Y3Zr2N4 in P-3m1, Nb substituting for Zr, 1 in 8 by r2SCAN+rVV10 → near-Fermi-level density of states (DOS, window half-width ≈ 0.4 eV) 0.363 states/eV per atom
TiMn2Sb in Fm-3m, neutral Sb vacancy, 32-atom cell by r2SCAN+rVV10 (remark: doubtful) → near-Fermi-level density of states (DOS, window half-width ≈ 0.4 eV) 0.447 states/eV per atom, near-E_F spin polarization -33.42 %, net spin magnetisation per cell 39.65 μ_B, maximum site-projected spin moment 3.576 μ_B
Mo2 Nb1 S1 Se5, neutral niobium on the molybdenum site (Nb(Mo)) (next to 6 Se) in a sheet, 27-atom simulation cell by HSE06 → near-Fermi-level density of states (DOS, window half-width ≈ 0.4 eV) 0.203 states/eV per atom
O1 Pb2 Zr6 in P4/mnc, neutral zirconium-site vacancy (V(Zr)) (site 1 of 2), 36-atom simulation cell by r2SCAN → near-Fermi-level density of states (DOS, window half-width ≈ 0.4 eV) 0.733 states/eV per atom
fluorite-type PtSn2 in Fm-3m, Ta substituting for Pt, 1 in 8 by HISS → near-Fermi-level density of states (DOS, window half-width ≈ 0.4 eV) 0.323 states/eV per atom
C1 Ga1 Hf1 Ti1 in P3̄m1, silicon replacing carbon (Si(C)) (next to 6 Ti), 1 in every 8 substituted by r2SCAN → near-Fermi-level density of states (DOS, window half-width ≈ 0.4 eV) 0.360 states/eV per atom
Ir1 Rh2 V1 in P4/mmm by r2SCAN → near-Fermi-level density of states (DOS, window half-width ≈ 0.4 eV) 0.625 states/eV per atom
Co1 Cu5 Sn6 in R3̄ by PBEsol → near-Fermi-level density of states (DOS, window half-width ≈ 0.4 eV) 0.452 states/eV per atom, G_Hill 41.53 GPa, Hill Young's modulus E_H 109.5 GPa, elastic stiffness c11 141.0 GPa, elastic stiffness c12 93.61 GPa, elastic stiffness c13 65.99 GPa
CaCo2SiGe in I4mm, As substituting for Si, 1 in 5 by LDA → near-Fermi-level density of states (DOS, window half-width ≈ 0.4 eV) 0.578 states/eV per atom
Pt1 Se2 Te2 Zr1 in P3m1, iodine replacing selenium (I(Se)) (next to 3 Zr), 1 in every 8 substituted by r2SCAN+rVV10 → near-Fermi-level density of states (DOS, window half-width ≈ 0.4 eV) 0.274 states/eV per atom
NbRh3 in Pm-3m, Pd substituting for Rh, 8.33% Pd by TM → near-Fermi-level density of states (DOS, window half-width ≈ 0.4 eV) 0.629 states/eV per atom
Ag2 Be1 Sn1 Te4 in I4̄2m by LDA (remark: doubtful: the average over energy may be far from the value at the Fermi level itself, and can even change the other way) → near-Fermi-level density of states (DOS, window half-width ≈ 0.4 eV) 0.273 states/eV per atom
MgYAg6 in C2/m, Ta substituting for Y, 1 in 4 by r2SCAN → near-Fermi-level density of states (DOS, window half-width ≈ 0.4 eV) 0.343 states/eV per atom
Al2 As2 B5 N5 in R3m by HSE06 → near-Fermi-level density of states (DOS, window half-width ≈ 0.4 eV) 0.074 states/eV per atom
Mg3Pd2AuGa3 in P-62m, neutral Au-on-Ga antisite, 27-atom cell by HSE06 → near-Fermi-level density of states (DOS, window half-width ≈ 0.4 eV) 0.279 states/eV per atom
Ba2Zn4InGe3 in P-4m2 by HSE03 → near-Fermi-level density of states (DOS, window half-width ≈ 0.4 eV) 0.248 states/eV per atom